First-principles data

Crystal	System	Theory	Remark	top-interface n-type SBH change from its stoichiometric value [eV]
ferroelectric o-phase (Pca21) Hf0.5Zr0.5O2 (001) layer between two grounded Mo (110) contacts	8 cation planes thick, ordered alloy, bcc Mo strained to fit the film, abrupt single-domain model, polarization counted from cubic fluorite, with 1/6 O removed for each outermost cation at its top interface, polarized toward the top interface	PBEsol on r2SCAN+rVV10 geometries	not checked against measurements	0.13